HSEsol predicts that SrPdH4 (Immm) (+4.5% shear strain between [001] and [100]) (remark: without LO-TO splitting) has a highest zone-center phonon frequency of 1989 cm⁻¹.